r2SCAN predicts that a (10$\bar{1}$7) slab of OsHf$_2$C [R$\bar{3}$m, #166] has a γ$_{surf}$ of 2.04 J m⁻².